compound  space group  functional  calculated band gap [eV]
HfO5W  #26  PW91  2.31